Calculated properties

Si-O bond breaking by HF(aq) in SiO2 modeled as a Si(OSiH3)(OH)2-OSiH3 cluster, microsolvated by 3 extra waters, 1 mol/L etchant, associative route
functional: ωB97M-V/SMD//B3LYP-D4
remark: this method missed its lab check; the change with temperature is unreliable
Gibbs free energy barrier at 80 °C (largest rise from the reactants or any preceding minimum): 66.4 kJ/mol
per-bond log10 TST rate (rate in s⁻¹) for 1 M etchant at T = 80 °C: 3.0

amorphous SiO2 between TaN(001) electrodes with 4.0 more O per nm², model's only Ta atom bonded to five N and two Ta in the electrode in a stack
functional: PBEsol on r²SCAN geometries
remark: atoms' shifts narrowly missed their lab check; one small model of the interface
initial-state ΔEB(Ta 4f) relative to the mean EB inside the electrode: -0.17 eV